[DFT-PBEsol] Si(001)-(2×1) surface terminated with hydrogen except at the reaction site, band of the Ge-Si stretch of SiH2 bonded to Cl and Ge (one mode per cell) at the reacting site after the step SiH2Cl2(g) → SiH2Cl* + Cl* (at neighbouring atoms of two dimers in one row (bare Ge and bare Ge)), cell area 2.4 nm² (remark: the product may have lower forms): harmonic normal-mode frequency = 333 cm⁻¹
[PBE0-D3(BJ)//ωB97X-D3(BJ)] the gas-phase ion-pair formation e⁻ + InH3(OH2) → InH3⁻ + H2O⁺ + e⁻ (remark: not checked against measurements): reaction threshold energy from thermochemistry at 0 K = 12.23 eV